* KCo₂Se₂ (I4/mmm): PBEsol+DMFT largest paramagnetic-state d-shell local moment at long times 0.641 μB, max. d-shell μ_inst 1.577 μB, quasiparticle mass enhancement 1.884